- MnCo3 in Pmmm, (110) surface, 4.0 Å film: r²SCAN (remark: doubtful: the cells may differ in a second way, such as a distortion that only some of them made, so their differences needn't come from the stated change) net moment 2.43 μB/atom
- PdNiSi$_{2}$ (0 1 0) surface in #26, 11.9 Å film: AM05 work function 4.21 eV